DFT results

Compound; Space group; System; Theory; Result; experiment
NbMoCN; No. 160; 2.5 GPa; r²SCAN; "DOS within ~0.2 eV of EF 0.369 states/eV per atom; average Fermi velocity 5.423 10⁵ m/s"; -
PbMoF6; No. 148; -; PBEsol; "DOS within ~0.2 eV of EF 0.961 states/eV per atom; spin polarisation near the Fermi level 100 %; highest spin magnetic moment among all atomic sites 1.233 Bohr magnetons"; -
rock-salt InSe; No. 225; +2.25% biaxial strain in (001), no Poisson relaxation; PBEsol+SOC; "DOS within ~0.2 eV of EF 0.501 states/eV per atom; average Fermi velocity 8.311 10⁵ m/s; strain-induced change in total energy 9.791 meV atom⁻¹; ⟨σ∥⟩ (tension positive) 2.502 GPa"; -
ScZrN; No. 187; +1.5% biaxial strain in (11-20), no Poisson relaxation; HSE06; "DOS within ~0.2 eV of EF 0.229 states/eV per atom; strain-induced change in total energy 6.627 meV atom⁻¹; ⟨σ∥⟩ (tension positive) 4.343 GPa"; -
WInO4; Cmmm; -; LDA; DOS within ~0.2 eV of EF 0.227 states/eV per atom; -
HfFeNiSi2; I-4m2; -2.4% uniaxial strain along [001]; r2SCAN+SOC; "DOS within ~0.2 eV of EF 0.537 states/eV per atom; strain-induced change in total energy 7.059 meV atom⁻¹; axial stress under uniaxial loading (tensile positive) -6.512 GPa"; -
MgIrNi2C; No. 123; -; SCAN; DOS within ~0.2 eV of EF 0.510 states/eV per atom; -
HfNbAsP; P-6m2; on the lattice of HfZrAsP; OFR2; DOS within ~0.2 eV of EF 0.492 states/eV per atom; -
ordered Ta1.5Nb0.5Mo; No. 123; -; r²SCAN; "DOS within ~0.2 eV of EF 0.935 states/eV per atom; unscreened plasma energy averaged over polarisation directions 6.937 eV; free-carrier plasma energy in the ab plane 7.554 eV; c-axis Drude plasma frequency 5.500 eV; ρ0λ averaged over transport directions 6.502 10⁻¹⁶ Ω m²; ρλ figure of merit for basal-plane transport 5.435 10⁻¹⁶ Ω m²"; -
YScPdPt; Amm2; -; LDA; "DOS within ~0.2 eV of EF 0.696 states/eV per atom; average Fermi velocity 4.138 10⁵ m/s"; -
TiFeO3; No. 38; -; PBEsol+SOC; "DOS within ~0.2 eV of EF 0.344 states/eV per atom; highest spin magnetic moment among all atomic sites 3.513 Bohr magnetons; maximum absolute site-resolved orbital moment m_orb 0.082 Bohr magnetons"; TiFeO3 (ilmenite, R-3): ordered moment 4 μB (for Fe)
AsGa3N4; R3m; -; r²SCAN; DOS within ~0.2 eV of EF 0.476 states/eV per atom; -
Pt2Ni2CuRu3; Fmmm; -2% biaxial strain in the (001) plane; r²SCAN; "DOS within ~0.2 eV of EF 1.328 states/eV per atom; strain-induced change in total energy 10.55 meV atom⁻¹; ⟨σ∥⟩ (tension positive) -7.039 GPa"; -
Hf3Si5; No. 189; -; vdW-DF-C09; DOS within ~0.2 eV of EF 0.492 states/eV per atom; -
TiPdAu; I4mm; -1.5% biaxial strain in the (110) plane; SCAN; "DOS within ~0.2 eV of EF 0.417 states/eV per atom; average Fermi velocity 4.336 10⁵ m/s; strain-induced change in total energy 9.004 meV atom⁻¹; ⟨σ∥⟩ (tension positive) -6.567 GPa"; -
Au3Sn4; No. 12; -; WC; DOS within ~0.2 eV of EF 0.377 states/eV per atom; -
LaO; No. 217; -; r2SCAN+D4; DOS within ~0.2 eV of EF 0.685 states/eV per atom; -
IrGe2; Fm-3m; on the lattice of IrSn2; HSE06; "DOS within ~0.2 eV of EF 0.396 states/eV per atom; average Fermi velocity 7.624 10⁵ m/s"; -
TiPt; No. 63; -; OFR2; "DOS within ~0.2 eV of EF 0.819 states/eV per atom; average Fermi velocity 2.619 10⁵ m/s"; -
HfZr3O; No. 221; -; PBEsol; "DOS within ~0.2 eV of EF 0.752 states/eV per atom; G_Hill 72.16 GPa; E_Hill 184.8 GPa; C11 218.2 GPa; C12 101.6 GPa; C44 83.22 GPa"; -
CoBiTe; No. 31; -; mBEEF; DOS within ~0.2 eV of EF 0.374 states/eV per atom; -
CuSn; No. 11; -; BEEF-vdW; "DOS within ~0.2 eV of EF 0.384 states/eV per atom; average Fermi velocity 10.03 10⁵ m/s"; -
CaZnGa6; No. 123; -; r²SCAN; DOS within ~0.2 eV of EF 0.302 states/eV per atom; -
Zr4AgCu; No. 65; -; r2SCAN+rVV10; DOS within ~0.2 eV of EF 0.593 states/eV per atom; -